Calculated properties

crystal; space group; theory; remark; incompressibility [GPa]
HfInZr6; P-6m2; PET-MAD-S 1.6 (machine-learned potential); -; 86
Pt2Ni3Pd3Ge4Si4; I4mm; PET-OMat-S (machine-learned potential); -; 141
BIrNSr; P4/nmm; DFT-PBEsol; -; 149
La2YO3; P-3m1; SevenNet-0 (machine-learned potential); -; 120
V2CdBr6; C2/m; rVV10; not the ground state; 25
Ga2HfZn; P4/mmm; DFT-PBEsol; -; 118
Ag4CO6Si; Pm; DFT (r2SCAN); -; 88
BaInSnZn2; P4/nmm; PET-OMAD-S (machine-learned potential); -; 47